Simulation summary

When the vacancy–Mg complex (VN–MgB) in h-BN (at the measured lattice, charge -1, spin 1/2, about Cs symmetry, nucleus: B with 3 N at 1.43 Å, 2.42 Å from the atom with the most spin) is calculated with HSE06 (remark: in a test radical the isotropic part was over 25% off the all-electron value), the isotropic ¹¹B hyperfine coupling a is 3.75 MHz and the axial ¹¹B hyperfine coupling b (A∥ = a + 2b) is 3.08 MHz.
When gaseous WHF(CO)5 is calculated with ωB97X-D3(BJ), the dipole moment is 1.42 D.